Formula & Symmetry & Functional & Result \\
\hline
NaLiSe & Pnma & PBE & magnetic moment per atom 0.00 Bohr magnetons per atom \\
PbBrCl$_{3}$ & P$\bar{1}$ & a fit to the RPA's screening (on r2SCAN's bands) & inverse screening length 1.20 Å⁻¹ \\